Calculated properties

| Formula | System | Theory | Remark | θ from ⟨110⟩ of the displacement of the defect's Si more distant from its nearest O [degrees] |
|---|---|---|---|---|
| cubic indium(III) oxide | complex formed by a Si-for-In substitution and a Si-for-In substitution (SiIn–SiIn), charge +2, C1 symmetry, local vibrational mode: the 2nd highest of 8 found about its light atoms, mainly a stretch of O-Si | DFT-r2SCAN | further local modes may be missing | 21 |